Nb3Ru (Immm) by PET-OMAD-S (machine-learned potential) => volume 16.4 Å³/atom
trigonal Ta2TiRh9 (P-3m1, no. 164) by r²SCAN => volume 14.3 Å³/atom
tetragonal double perovskite Sr2CdWO6, at 6 GPa by PET-MAD-S 1.6 (machine-learned potential) => volume 13.1 Å³/atom
rhombohedral ZrTi3S8 (R-3m, no. 166), at 6 GPa by optB88-vdW => volume 18.5 Å³/atom
monoclinic In3AlSbPAs2 (Cm, no. 8) by r²SCAN => volume 27.8 Å³/atom
orthorhombic Ge2Sn4SiC (Amm2, no. 38) by r²SCAN => volume 25.1 Å³/atom
orthorhombic In2TeS (Pmn2_1, no. 31) by PBEsol (remark: doubtful: it relaxed to a cell whose proportions differ from the given one's by over 8%) => volume 27.4 Å³/atom
cubic VRu3 (Pm-3m, no. 221) by r²SCAN => volume 13.5 Å³/atom
tetragonal Sr2Cu (I4/mcm, no. 140) by SCAN => volume 35.0 Å³/atom
monoclinic HfZrSb (C2/c, no. 15) by HSE06 => volume 22.1 Å³/atom
MnFe2Co (R-3m) by HSE06 => volume 13.4 Å³/atom
tetragonal SrAgO2 (P4/mmm, no. 123), uniaxial strain ε = +0.8% along [001] by LDA => volume 14.2 Å³/atom
cubic TiAg3Te4 (P-43m, no. 215) by PBEsol => volume 31.0 Å³/atom
monoclinic Fr2Na3I2Br3 (C2/m, no. 12) by r2SCAN+SOC => volume 39.6 Å³/atom
tetragonal TiNb2Ga (P4_2/mmc, no. 131) by MACE-MPA-0 (machine-learned potential) => volume 17.1 Å³/atom
cubic CdO2, biaxial ε_∥ = -3.6%, (110) plane by LDA => volume 11.7 Å³/atom
hexagonal TiVC2 (P-6m2, no. 187) by LDA => volume 10.8 Å³/atom
monoclinic K3Au3H4F2 (Cm, no. 8) by r²SCAN => volume 21.2 Å³/atom
triclinic Ta2Nb2As5P3 (P1, no. 1) by GAM => volume 16.9 Å³/atom
trigonal Rb2YScS4 (P-3m1, no. 164) by optB88-vdW => volume 25.8 Å³/atom
trigonal BiGaSO6 (P312, no. 149) by MACE-MPA-0 (machine-learned potential) => volume 11.5 Å³/atom
orthorhombic CdB2O4 (Cccm, no. 66), uniaxial strain ε = -1.6% along [100] by PET-OMat-S (machine-learned potential) => volume 9.7 Å³/atom
monoclinic Sc2InGaN4 (P2/m, no. 10), biaxial ε_∥ = +2.4%, (001) plane by r²SCAN => volume 11.7 Å³/atom
orthorhombic Pd4Sn (Cmmm, no. 65) by PET-OMat-S (machine-learned potential) => volume 17.9 Å³/atom
trigonal Ge3S4Se2 (P3m1, no. 156) by r2SCAN+D3(BJ) => volume 20.8 Å³/atom
monoclinic Ga2Al4InP7 (Cm, no. 8) by r²SCAN => volume 21.1 Å³/atom
orthorhombic BaMg2Au (Cmcm, no. 63) by MACE-MPA-0 (machine-learned potential) => volume 29.1 Å³/atom
tetragonal ZrTiGe (I4/mmm, no. 139) by r²SCAN => volume 18.1 Å³/atom
orthorhombic Sc2NiAs (Amm2, no. 38), biaxial ε_∥ = -3%, (001) plane by PET-OMat-S (machine-learned potential) => volume 17.2 Å³/atom
tetragonal LaIr2B2N (I4/mmm, no. 139) by PET-OMAD-S (machine-learned potential) => volume 12.6 Å³/atom
TiZrTa2Si2 (I4mm) by PBEsol => volume 17.0 Å³/atom
orthorhombic BaSrBeAs2 (Cmc2_1, no. 36) by HSE12s+SOC => volume 28.9 Å³/atom